Compound  Symmetry  Method  K0 [GPa]
CaAgP  P-62m  SevenNet-0 (machine-learned potential)  68